DFT results

With RPBE//rev-vdW-DF2, we obtain for Co(iPr-dad)2 adsorbed on Co/Si-terminated CoSi(100) precovered with 5.1 Cl per nm² (1.56 nm² cell, iPr-dad: 1,4-diisopropyl-1,4-diazabutadiene) (remark: the same calculation in rev-vdW-DF2 missed its lab check on clean surfaces) an adsorption energy ΔE_ads (exothermic negative) of 0.54 eV.
With r2SCAN+rVV10//rev-vdW-DF2, we obtain for SiCl4 adsorbed on Si-terminated IrSi(011) (axes b < a < c) precovered with 2.5 CH2CHCH2 per nm² (cell cross-section 1.57 nm^2) (remark: the same calculation in rev-vdW-DF2 missed its lab check on clean surfaces) an adsorption energy ΔE_ads (exothermic negative) of -0.43 eV and a ΔΔE_ads vs. clean surface (positive = weaker binding) of 0.09 eV.
With rev-vdW-DF2, we obtain for SiCl4 adsorbed on Si-terminated C54-TiSi2(111) precovered with 3.3 (Cp) per nm² (1.82 nm² cell) (remark: this method missed its lab check on clean surfaces) an adsorption energy ΔE_ads (exothermic negative) of -0.41 eV.
Calculations on CHF3 on clean Al(111) (intact molecule, surface coverage 0.91 nm^-2) with vdW-DF2 (remark: the same calculation in r2SCAN+rVV10 missed its lab check) yield an adsorbate binding energy Eb (more negative = stronger binding) of -0.17 eV.